Calculated properties

| Compound | Space group | Functional | Formation enthalpy [eV per atom] |
|---|---|---|---|
| ThPtGe | P63mc | DFT (PBEsol) | -1.11 |
| VEuO3 | Pm-3m | DFT (PBE) | -2.76 |